an extra Sb atom in hydrogenated amorphous silicon, with 10% H, charge -1, Fermi level at mid-gap, mean over cells' lowest sites; r2SCAN (remark: not checked against measurements; a learned potential made the glass; the glass settled further in some cells); solution energy referenced to bulk Sb -0.03 eV; dissolution energy with respect to a free Sb atom -2.57 eV
AlCTa2 (No. 194), Bi at the C position (Bi_C); PBEsol on r²SCAN geometries (remark: not checked against measurements); Bi impurity formation energy, referenced to bulk Bi and diamond 10.76 eV
Nb (columbium) (No. 229), Hf at a substitutional site (Hf_Nb); r2SCAN (remark: not checked against measurements); solution energy of Hf relative to bulk Hf 0.25 eV
extra titanium atom in fluorosilicate glass (SiOF) with F content of 7%, defect charge +3, EF at mid-gap, mean over cells (lowest-energy site in each); DD-PBE0 on r²SCAN geometries (remark: not checked against measurements; the glass is a bond-switching model); dissolution energy with respect to a free Ti atom -1.59 eV
Ni3Si (trinickel silicide) (No. 221), Al at the Si position (Al_Si), chemical potentials bounded by the elemental phases or spontaneous vacancy formation, competing compounds not considered; r2SCAN (remark: not checked against measurements); dissolution energy of Al from bulk Al (Ni-rich) -1.69 eV; dissolution energy of Al from bulk Al (Si-rich) 0.05 eV
an extra Mo atom in densified amorphous SiO2, charge +2, Fermi level at mid-gap, mean over cells' lowest sites; r2SCAN (remark: not checked against measurements; the glass is a bond-switching model); solution energy referenced to bulk Mo 4.63 eV; dissolution energy with respect to a free Mo atom -0.98 eV
carbon-doped oxide (SiCOH) with one CH3 per Si (amorphous Si22C22O33H66 model), one Cl2 molecule, energetically preferred site in one glass model, centered 2.24 Å from the nearest atom of the unperturbed network, closest approach Cl–O at 2.68 Å; r²SCAN+rVV10 (remark: not checked against measurements; the glass is a bond-switching model; for the intact gas, which may also react with the glass); solution energy (relative to the free gas, negative if bound) -0.38 eV; ZPE correction to E_sol 0.03 eV
RhAl (rhodium aluminide) (No. 221), Ta at the Rh position (Ta_Rh), chemical potentials bounded by the elemental phases or spontaneous vacancy formation, competing compounds not considered; RPBE on r²SCAN geometries (remark: not checked against measurements); dissolution energy of Ta from bulk Ta (Rh-rich) 3.01 eV; dissolution energy of Ta from bulk Ta (Al-rich) 1.42 eV
Y atom dissolved interstitially in amorphous Si2N2O, defect charge +1, EF at mid-gap, mean over cells (lowest-energy site in each); r²SCAN+rVV10 on r²SCAN geometries (remark: not checked against measurements; a learned potential made the glass; the guest binds to a flaw of the glass in some cells; the glass settled further in some cells); solution energy referenced to bulk Y -2.94 eV; dissolution energy with respect to a free Y atom -7.27 eV
RuSi (ruthenium monosilicide) (No. 221), Fe at the Ru position (Fe_Ru); PBEsol on r²SCAN geometries (remark: not checked against measurements); solution energy of Fe relative to bulk Fe and bulk Ru 0.51 eV
Ni2Si (dinickel silicide) (No. 62), Sb at an interstitial site (Sb_i); RPBE on r²SCAN geometries (remark: not checked against measurements; it pushes an atom of Si off its site); solution energy of Sb relative to bulk Sb 5.15 eV
Ag atom dissolved interstitially in amorphous InGaZnO4, defect charge +1, EF at mid-gap, mean over cells (lowest-energy site in each); HSE06 on r²SCAN geometries (remark: not checked against measurements; a learned potential made the glass); dissolution energy with respect to a free Ag atom -2.35 eV